Computed values

compound  space group  theory  maximum sphere-projected spin moment [Bohr magnetons]
CaAgPdF6  C2/c  r²SCAN  0.63